Simulation summary

Compound; Symmetry; System; Method; Remark; Result
Zr2TiGeO8; I-4, #82; Sb_Ge center, 1 in 4; DFT-LDA; doubtful: it includes the strain energy of another functional's geometry; substitution energy 2.69 eV
CaSnO3; R-3; Mo substituting for Ca, 1 in 8; MS-B86bl; doubtful: the moment doesn't fit the electron count, so bands are partly filled on this k-mesh; "M_tot per cell 2.966 Bohr magnetons; largest local spin magnetic moment μ_spin 2.459 Bohr magnetons"
Mg2ScZn9; C2/m, #12; Sc_Mg× center, 36-atom cell; HSE06 hybrid DFT; -; density of states N(E) averaged over approximately EF ± 0.4 eV 0.267 states/eV per atom
SrNiSi2; R3m, #160; Si_i× center, 32-atom cell, from the pure elements; r2SCAN meta-GGA; -; defect formation energy 1.67 eV